Calculated properties

| formula | symmetry | system | method | remark | result |
|---|---|---|---|---|---|
| cobalt interstitial in amorphous Si4O5N2 | - | charge -1, Fermi level at the gap centre, ⟨lowest-energy site⟩ averaged over the simulation cells | DFT-r2SCAN | not checked against measurements; a learned potential made the glass | solution energy with respect to elemental bulk Co 2.73 eV; solution energy referenced to the isolated Co atom -1.90 eV |
| bare, unpassivated NiSi(010) (space group No. 62, Pnma setting, b shortest) | - | I atom (bonded to Si, and to 2 Ni of the surface) of intact adsorbed SiI4, 0.89 nm⁻² coverage | r2SCAN ΔSCF on r2SCAN+rVV10 geometries | its lab check passed, but had no case like this; the thin slab distorts; the surface is metastable, as it has a lower form; partly dissociated, with a bond stretched by over 18%; at best metastable, as a reacted form is lower | I 3d5/2 binding energy (referenced to the Fermi level, calibrated to one measured line) 619.44 eV |
| HF-assisted H2O2 oxidation of the Si-Si bond of the Si model cluster SiHF2-SiH3 in aqueous solution | - | 1 mol dm⁻³ preassociated etchant, 3 further water molecules treated explicitly, oxidation in more than one elementary step | DLPNO-CCSD(T)/CBS//B3LYP-D4 plus ωB97M-V/SMD solvation | this method missed its lab check; the change with temperature is unreliable | log10 of the reaction rate per bond in 1/s from the Eyring equation at 80 °C with the preassociated etchant complex at 1 M 2.2 |
| V_O in a-In-Sn-Zn-O (In:Sn:Zn = 4:1:1) | - | - | DFT-r2SCAN | a learned potential made the glass; not checked against measurements | site-to-site standard deviation of the minimum single-hop vacancy migration barrier, q = +2 0.34 eV |
| α-cristobalite SiO2(101) with 4.9 single silanols per nm² | - | band of the Si-O stretch of OH bonded to Hf and Si (mixed with the Hf-O stretch of O bonded to Hf and La; one mode per cell) at the reacting site after the step La-O-H* + HfCl4 → La-O-HfCl3* + HCl (earlier: LaCp3 binds at O-H and loses Cp as CpH, then H2O replaces the grafted group's Cp with OH, releasing CpH (twice)), 1.6 nm² cell | r2SCAN+rVV10 | the product may have lower forms | mean bond distance of the stretching bonds 1.675 angstrom; bond-projected interatomic force constant in Cartesian coordinates 19.0 eV/Å²; relative weight of the specified vibration in the band 55 % |
| gaseous SiCl3(OiPr) | - | name: trichloro(isopropoxy)silane | binary-encounter-Bethe (BEB) theory on G0W0 levels//ωB97X-D3(BJ) | not checked against measurements | electron-impact ionisation rate coefficient for Maxwellian electrons at kT = 2 eV 2.8e-16 m³/s; electron-impact ionisation rate coefficient for Maxwellian electrons at kT = 3 eV 3.1e-15 m³/s; electron-impact ionisation rate coefficient for Maxwellian electrons at kT = 5 eV 2.5e-14 m³/s; electron-impact ionisation rate coefficient for Maxwellian electrons at kT = 10 eV 1.4e-13 m³/s |
| *HCOOH → *HCOO + *H on Mo(321) predosed with bromine to 6.3 atoms nm⁻² | - | in-plane cell area 1.11 nm² | rev-vdW-DF2 | - | O-H bond length in the transition state (breaking bond) 1.23 angstrom; modulus of the imaginary harmonic frequency of the transition structure on a rigid slab 1122 cm^-1; Q_ads^TS (Bader, net) -0.40 e; change in forward activation energy on including zero-point energy -0.13 eV |
| a single W adatom on Ti(0001) under 3% of biaxial tension | - | - | DFT-PBEsol | functionals disagree on its spin | minimum adatom–Ti distance at the TS of the lowest-barrier hop 2.32 angstrom; transition-state height above the clean surface's topmost atom, for the lowest-barrier hop 1.45 angstrom; size of the adatom's Hirshfeld spin moment at the activated state of the easiest hop 0.02 μ_B |
| (V_O + H) near the interface of β-Ga2O3(-201) with overlying amorphous Al2O3 | - | interface 1, 3.3 Å deep in β-Ga2O3 | DFT-HSE06 | one site in one model; the passivant doesn't stay bonded at the defect | spin-only total magnetic moment of the supercell, charge state +2 1 μ_B; H–O bond length, the shortest bond of the H atom, in charge state +2 1.007 angstrom; IAO atomic charge of H for the defect in charge state +2 0.37 e; maximum on-site spin moment from Hirshfeld partitioning, on Ga, charge state +2 0.45 μ_B |
| amorphous La2Si2O7 | - | reaction Si-O + H2 → Si-H + H-O of one molecule with one Si-O bond, at one 1.61 Å bond picked as typical, with the attacked Si bonded to 4 O, and the leaving O to 1 Si and 2 La at angles of 100° and 143° to the bond | transition-state theory on r2SCAN+rVV10 | not checked against measurements; a learned potential made the glass; may be several orders of magnitude too high; the search is unsure in glasses with a metal; includes the molecule's move from another atom, where it may react more easily; the attacked bond doesn't fully break; no tunnelling or back reaction | common logarithm of the rate constant in s⁻¹ at T = 25 °C, given a molecule neighboring the bond -15.0 |
| the reaction NiCl2* → NiCl* + Cl* on Al/Ni-terminated NiAl(110) precovered with 5.3 C2H5 per nm² | - | 0.94 nm² cell | r2SCAN+rVV10//rev-vdW-DF2 | the same calculation in rev-vdW-DF2 missed its lab check on clean surfaces' barriers; an adsorbed state may be short-lived; the layer rearranges into a lower form than its reference; the layer has a lower arrangement that the search missed; the saddle has no imaginary mode on a rigid slab; counts from the reactant's rearranged layer; the top may be too high, as its layer is in a higher form than the reactant's | reverse barrier height, E_b,rev, from products at infinite separation on the surface 0.99 eV |
| RhSi | Pnma | I migration by the interstitial mechanism, at rest I takes a site of Si and pushes that atom out, at the highest saddle for diffusion in three dimensions, I next to 3 Rh and 3 Si, host Rh/Si displaced off the lattice sites | DFT-r2SCAN | - | shortest I-Rh interatomic distance 2.39 angstrom; shortest I-Si interatomic distance 2.66 angstrom; off-centre distance of iodine from the closest ideal silicon site (vacated) 1.06 angstrom; separation between the iodine atom and the closest vacant rhodium lattice site 1.3 angstrom |
| reaction Al(N(CH3)2)2* → Al(N(CH3)2)* + N(CH3)2* on Al/Cu-terminated η2-CuAl(001) (axes b < c < a) | - | - | rev-vdW-DF2 | the barrier may be too low, as DFT didn't follow the whole path | Al-N bond length in the transition state (breaking bond) 3.27 angstrom; modulus of the imaginary harmonic frequency of the transition structure on a rigid slab 67 cm^-1; Q_ads^TS (Bader, net) -1.09 e; change in forward activation energy on including zero-point energy -0.07 eV |
| initially adsorbate-free p(2×2) buckled-dimer Si0.5Ge0.5(100), bearing 3.3 adsorbed H atoms per nm² | - | reaction H(g) → H(surface), surface area of 1.23 nm² per cell | rev-vdW-DF2//r2SCAN+rVV10 | r2SCAN+rVV10 missed its lab check on metals; one random arrangement of the alloy | mean ΔE_rxn from zero up to this coverage -3.07 eV |
| aqueous cleavage of the Ge-O bond of Ge(OH)3-OSiH3 (a cluster model of SiGe's oxide) by oxalic acid | - | plus 3 explicit H2O, etchant conc. 1 M, proceeding associatively | LC-ωPBE-D3(BJ)/SMD//B3LYP-D4 | this method missed its lab check; in ωB97M-V/SMD it lies below a neighboring minimum, so is no barrier from that side | free energy of the H-transfer transition state TS4 relative to the isolated reactants at 25 °C 8.8 kJ mol⁻¹; Gibbs energy of the sixth transition state relative to the separated reactants, H transfer, 25 °C 31.5 kJ mol⁻¹ |
| wurtzite ZnO | - | copper on the zinc site neighboring an oxygen monovacancy (CuZn–VO), charge 0, spin 1/2, about Cs symmetry, nucleus: O with 4 Zn at 1.97 to 2.01 Å, 3.12 Å from the atom with the most spin | PBEsol on HSE06 geometries | this charge is never the stable one; not a gapped ground state in this method; the sign means little, as η is near 1 | ¹⁷O quadrupole coupling constant -0.86 MHz |
| amorphous In-Ga-Zn oxide (In:Ga:Zn = 1:3:6) | - | Zn atom (neighbours O at 1.89, 1.96, 1.97 and 2.10 Å; nearest metal Zn at 2.88 Å), defect-free, quenched sample 8 | DFT-r2SCAN | not checked against measurements; a learned potential made the glass | initial-state Zn 1s core-level binding energy shift relative to the Zn average in the defect-free film -0.53 eV |
| clean ZrN(100) surface | - | ordered monolayer of the amine C6H7N (R-NH2 → RNH2*, R = phenyl) | rev-vdW-DF2 | not checked against measurements; a small difference, which magnifies errors | incremental reaction energy per added molecule (3.18 → 3.82 nm⁻², negative if exothermic) -1.0 eV; incremental reaction energy per added molecule (3.82 → 4.77 nm⁻², negative if exothermic) -0.4 eV |
| clean Si(001)-2×1 with +1.5% in-plane biaxial strain | - | reaction Ge2H6(g) → GeH3* + GeH3* (dissociative adsorption; the two halves go to facing atoms of two dimer rows) at whichever two nearby dimer atoms give the lowest path (bare Si and bare Si), A = 2.44 nm² per surface cell | HSE06-D3(BJ)//r2SCAN+rVV10 | r2SCAN+rVV10 missed its lab check on barriers; a barrierless path may exist; a spin crossing wasn't calculated; the path was followed in a higher electronic state | activation energy from the adsorbed state 0.64 eV |
| initial complex formed between Rh(CH2CHCH2)(CO) and HF in the gas phase before the oxidative-addition step that yields RhH(CH2CHCH2)F(CO) | - | S = 0 | PW6B95-D3(BJ)//ωB97X-D3(BJ) | not checked against measurements | relative enthalpy ΔH at 298 K (isolated reactants taken as zero) -27.1 kJ mol⁻¹ |
| Si–H oxidation in Si(GeH3)(SiH3)2–H (SiGe cluster model) by H2O2(aq) | - | stepwise oxidative pathway, 1 M etchant, 3 added explicit waters | ωB97M-V/SMD//B3LYP-D4 | this method missed its lab check | activation free energy at 25 °C (largest rise from the reactants or any earlier minimum) 145.8 kJ mol⁻¹; log10(k_Eyring/s⁻¹) per bond at 25 °C with 1 mol/L etchant -12.8; dilute-limit log k at 25 °C (k = second-order Eyring rate constant per bond in M⁻¹ s⁻¹) -12.8 |
| Ge(001)-(2×1) surface terminated with hydrogen except at the reaction site | - | band of the symmetric stretch of H bonded to B and Ge (mixed with the antisymmetric stretch of H bonded to B and Ge; one mode per cell) at the reacting site after the step B2H6(g) → BH3* + BH3(g) (at the two atoms of one dimer (bare Ge and bare Ge)), in-plane cell area of 2.6 nm² | r2SCAN+rVV10 | the product may have lower forms | relative weight of the specified vibration in the band 76 % |
| unsupported ultrathin film of rutile-phase TiO2 (P42/mnm) consisting of 6 cation planes parallel to (110) | - | 1 Ge_Ti in a bare 2×1 cell of 38 Å², dopants in the first subsurface cation layer | LDA on r2SCAN+rVV10 geometries | not checked against measurements | solution energy (taking up rutile GeO2 and giving off rutile TiO2) 0.333 eV per Ge; Δ(E_vac,near − E_vac,far) on doping (faces near to and far from the dopants) -0.03 eV |
| a-InGaZnO (In:Ga:Zn = 1:4:1) | - | Ga atom (with a share of the trapped electrons; neighbours O at 1.93, 1.94 and 1.94 Å; nearest metal Ga at 2.42 Å; 5.1 Å from the defect) at an O vacancy holding one H (charge -1; as H on metal; the missing O was bonded to 2 Ga; nearest metals Ga at 1.9 Å, Ga at 2.3 Å, Zn at 2.6 Å, Ga at 2.9 Å and Zn at 3.0 Å) | DFT-r2SCAN | not checked against measurements; a learned potential made the glass; metals trap two of the electrons, and in HSE06 such forms are almost never as stable as charge +1; without the cell's charged background, about 0.2 eV higher per unit of positive charge; with the core hole its sign may differ | initial-state Ga 1s core-level binding energy shift relative to the Ga average in the defect-free film 0.18 eV; Ga 1s binding energy shift in the initial-state approximation, relative to the same atom without the defect -0.19 eV |
| a-InGaZnO (In:Ga:Zn = 5:1:6) | - | hydroxyl's O at interstitial H (charge -1; with two electrons trapped on metals) | LAK ΔSCF on r2SCAN geometries | a learned potential made the glass; most sites may ionize in a larger cell; some sites aren't minima in HSE06; most sites include a lasting rearrangement of the glass; most sites are probably less stable than at charge +1 | site-to-site variation (1σ) in the O 1s core-level shift across 31 sites 0.53 eV |
| amorphous ternary oxide containing gallium and zinc in a mole ratio of 1 to 5 | - | O atom (neighbours Ga at 1.84 Å (which has 4 O), Zn at 1.88 Å (4 O), Zn at 1.91 Å (4 O)), pristine, quenched model 4, 1 eV broadening, energies calibrated against the measured ZnO peak | r2SCAN with half a core hole | such values missed their lab check; a learned potential made the glass | O K-edge absorption threshold (taken at a cross-section of 0.25 Mb) 532.16 eV; spectral centroid E_c of the oxygen K-edge absorption in the range 528 to 548 eV 539.04 eV; photon energy hν of the single maximum in the O K-edge photoabsorption cross-section 536.9 eV |
| GaAlSb2 | P-4m2 | cobalt on the aluminum site (CoAl), ordered compound, μ_i set to the pure elements | DFT-HSE06 | a hybrid suits this metal reservoir poorly; not checked against measurements | formation energy ΔE_f with the Fermi level at the center of the bandgap 0.73 eV; most stable charge state with the Fermi level at midgap -1 e; formation energy (charge 0, Fermi level at VBM) 1.18 eV; formation energy (charge -1, Fermi level at VBM) 1.27 eV |
| rutile-phase TiO2 in which, per 16 formula units, V occupies 4 of the Ti sites and 1 Ti site is left empty | - | lowest-energy configuration found, relaxed to zero stress, space group C2, ideal rutile axes with a ≤ b, single domain at 0 K and constant strain | DFT (LDA) | the same calculation in r2SCAN+rVV10 missed its lab check; a very soft mode makes the permittivity uncertain along one axis; functionals disagree on how polar it is; the cell is polar, so this may be a frozen ferroelectric's response; undoped rutile TiO2 comes out much too soft | lowest eigenvalue of ε(0) 136; middle eigenvalue of ε_static 181; largest principal zero-frequency dielectric constant 560 |
| reaction Al(EtCp)* → Al* + (EtCp)* on Al-terminated Ni2Al3(10-11) | - | - | RPBE//rev-vdW-DF2 | this method puts whole depositions too far uphill | surface reaction energy ΔE, each adsorbate in its own cell -0.24 eV |
| hydrogen interstitial defect in amorphous In-Ga-Zn oxide of metal composition In:Ga:Zn = 10:1:1 | - | realization no. 6 of the 177-atom cell | DD-PBE0 | a learned potential made the glass; the activation energy is too high, to judge by measurements | long-range diffusion barrier relative to the most stable site, q = +1 1.27 eV |
| added chlorine atom in amorphous Ru70Ta30 | - | in one cell, at the most stable site, with nearby atoms Ru 2.34, Ru 2.38, Ta 2.46, Ta 2.49, Ru 2.84 Å away, without zero-point energy | DFT-r2SCAN | not checked against measurements; a learned potential made the glass | E_sol (most stable site, per atom, vs. Cl2 gas) 0.47 eV |
| wurtzite GaN | P63mc | Mn on Ga's site next to P on N's site, charge 0, spin 2, about C3v symmetry, nucleus: Ga with 4 N at 1.94 to 2.01 Å, 4.65 Å from the atom with the most spin | r2SCAN on HSE06 geometries | the isotropic part lacks core polarization; in a test radical the isotropic part was over 25% off the all-electron value | Fermi contact term for ⁶⁹Ga 3.88 MHz; dipolar hyperfine coupling T(⁶⁹Ga) (A∥ = A_iso + 2T) 0.28 MHz |